DFT results

## BiSbSe3 (P2/m)
PBE+D3(BJ) results
relative energy taking the R3m atomic ordering with 33% unlike-species pairs as zero: -2.866 meV per atom